Simulation summary

r2SCAN run on V6WFe5 (No. 71) finished: electron occupation of the 3d subshell per vanadium atom = 3.9, occupied V 3d band centre relative to EF = -2.25 eV, electron occupation of the 5d subshell per tungsten atom = 5.2, occupied W 5d band centre relative to EF = -2.62 eV, electron occupation of the 3d subshell per iron atom = 6.7, occupied Fe 3d band centre relative to EF = -3.02 eV
r2SCAN run on YZnAl3 (No. 107) finished: electron occupation of the 4d subshell per yttrium atom = 2.3, occupied Y 4d band centre relative to EF = -2.58 eV, electron occupation of the 3d subshell per zinc atom = 9.9, occupied Zn 3d band centre relative to EF = -8.34 eV, electron occupation of the 3p subshell per aluminum atom = 2.4, occupied Al 3p band centre relative to EF = -3.85 eV
r2SCAN run on La2AgGa7 (P-4m2) finished: electron occupation of the 5d subshell per lanthanum atom = 2.1, occupied La 5d band centre relative to EF = -2.75 eV, electron occupation of the 4f subshell per lanthanum atom = 0.2, occupied La 4f band centre relative to EF = -1.68 eV, electron occupation of the 4d subshell per silver atom = 9.7, occupied Ag 4d band centre relative to EF = -5.60 eV
r2SCAN+U run on GaCrF5 (No. 15) finished: electron occupation of the 2p subshell per fluorine atom = 5.6, occupied F 2p band center relative to the valence band maximum = -5.84 eV
r2SCAN+rVV10 run on LaPtSb (No. 186) finished: electron occupation of the 5d subshell per lanthanum atom = 2.0, occupied La 5d band centre relative to EF = -3.06 eV, electron occupation of the 4f subshell per lanthanum atom = 0.2, occupied La 4f band centre relative to EF = -2.16 eV, electron occupation of the 5d subshell per platinum atom = 9.1, occupied Pt 5d band centre relative to EF = -3.56 eV
r2SCAN+rVV10 run on C8H14CaCl2N6O4 (P-1) finished: electron occupation of the 2p subshell per carbon atom = 2.4, occupied C 2p band center relative to the valence band maximum = -5.54 eV, electron occupation of the 2p subshell per oxygen atom = 4.9, occupied O 2p band center relative to the valence band maximum = -3.67 eV, electron occupation of the 2p subshell per nitrogen atom = 3.9, occupied N 2p band center relative to the valence band maximum = -5.01 eV
r2SCAN run on Ti2MnIr (No. 225) finished: electron occupation of the 3d subshell per titanium atom = 2.9, occupied Ti 3d band centre relative to EF = -2.63 eV, electron occupation of the 3d subshell per manganese atom = 6.0, occupied Mn 3d band centre relative to EF = -1.52 eV, electron occupation of the 5d subshell per iridium atom = 7.9, occupied Ir 5d band centre relative to EF = -4.12 eV
r2SCAN run on Ba2AgO2F (No. 166) finished: electron occupation of the 2p subshell per fluorine atom = 5.8, occupied F 2p band center relative to the valence band maximum = -3.91 eV
r2SCAN+rVV10 run on C3H3O2N4I (No. 2) finished: electron occupation of the 2p subshell per nitrogen atom = 2.7, occupied N 2p band center relative to the valence band maximum = -5.27 eV, electron occupation of the 5p subshell per iodine atom = 4.7, occupied I 5p band center relative to the valence band maximum = -1.63 eV
r2SCAN run on Fe10GaB3 (No. 225) finished: electron occupation of the 2p subshell per boron atom = 2.9, occupied B 2p band centre relative to EF = -4.42 eV
r2SCAN run on La6Au2S (No. 14) finished: electron occupation of the 5d subshell per lanthanum atom = 2.2, occupied La 5d band centre relative to EF = -1.54 eV, electron occupation of the 4f subshell per lanthanum atom = 0.1, occupied La 4f band centre relative to EF = -1.77 eV, electron occupation of the 5d subshell per gold atom = 9.5, occupied Au 5d band centre relative to EF = -5.04 eV
r2SCAN run on Mn2GeS4 (No. 227) finished: electron occupation of the 3d subshell per manganese atom = 5.3, occupied Mn 3d band centre relative to EF = -3.01 eV, electron occupation of the 4s subshell per germanium atom = 1.3, occupied Ge 4s band centre relative to EF = -10.76 eV, electron occupation of the 4p subshell per germanium atom = 2.1, electron occupation of the 3p subshell per sulfur atom = 4.8